Simulation summary

Q: What does r2SCAN+rVV10 give for monoclinic MgSbSe2Br (space group C2/m)?
A: The band centre from the valence band top (filled shells, Br 4p) is -2.12 eV.